Calculated properties

| compound | case | method | remark | system potential energy measured from that of the unperturbed target and the free projectile [eV] |
|---|---|---|---|---|
| rearranged amorphous Si3N4 with F and NH | one impact of a neutral 15 eV Ar atom, impinging normally, impact parameters 1.77 Å (H, 0.7 Å above the top) and 1.30 Å (N, at the top), slab 0 K, at the peak-force instant for the projectile | RPBE on r²SCAN geometries | not checked against measurements; one trajectory, not a mean; a learned potential made the glass | 8.38 |
| clean W(110) | one impact of a neutral 25 eV Xe atom, incidence along the surface normal, lateral distance 0.87 Å to an W at the top and 0.84 Å to an W 2.1 Å below the top, slab temperature 0 K, at peak projectile force | RPBE on r²SCAN geometries | not checked against measurements; one trajectory, not a mean | 14.13 |
| clean Mo(110) | one impact of a neutral 25 eV Ar atom, at normal incidence, aiming point 0.1 Å from the highest Mo atom, line of incidence 0.10 Å from surface Mo and 1.47 Å from Mo at a depth of 2.1 Å, substrate at 0 K, when the force on the projectile peaks | PBEsol on r²SCAN geometries | not checked against measurements; one trajectory, not a mean | 17.81 |
| bare a-Al2O3 surface | one impact of a neutral 25 eV H atom, perpendicular impact, aimed 0.79 Å laterally from an O atom 0.6 Å beneath the top and 0.88 Å from an Al atom 1.2 Å beneath the top, 0 K slab, at the instant of greatest force on the projectile | r²SCAN+rVV10 on r²SCAN geometries | not checked against measurements; one trajectory, not a mean; a learned potential made the glass | 11.34 |
| clean Pt(111) | one impact of a neutral 4 eV Xe atom, configuration of maximum force on the projectile, approach at 45° from perpendicular, extrapolated incoming path passing two first-layer Pt atoms at 0.89 and 1.11 Å, target temperature 0 K | RPBE on r²SCAN geometries | not checked against measurements; one trajectory, not a mean | 2.70 |
| bare a-InGaZnO4 surface | one impact of a neutral 25 eV Ar atom, perpendicular impact, aimed 0.86 Å laterally from an O atom 2.0 Å beneath the top and 1.02 Å from a Zn atom 2.0 Å beneath the top, 0 K slab, at the instant of greatest force on the projectile | r²SCAN+rVV10 on r²SCAN geometries | not checked against measurements; one trajectory, not a mean; a learned potential made the glass | 14.06 |
| hydroxylated monoclinic HfO2(-111), with 2.3 terminal OH, 2.3 bridging OH and 2.3 H2O per nm² | one impact of a neutral 25 eV Ar atom, incident along the normal, aimed at a point 0.1 Å from the highest Hf atom, on a line that passes 1.78 Å from O 1.0 Å below the top and 0.10 Å from Hf 2.1 Å below the top, slab at 0 K, at the moment of the greatest force on the projectile | PBEsol on r²SCAN geometries | not checked against measurements; one trajectory, not a mean | 19.36 |
| p(2×2)-reconstructed Si(100) (initially bare, buckled dimers) after an uptake of 13.5 F atoms nm⁻² | one impact of a neutral 5 eV Cl atom, normal incidence, aimed 0.1 Å from the highest Si atom, on a line passing 1.30 Å from F 0.8 Å above the top and 1.50 Å from F 0.6 Å above the top, slab at 0 K, at the moment of greatest force on the projectile | HSE06 on r²SCAN geometries | not checked against measurements; one trajectory, not a mean | 1.74 |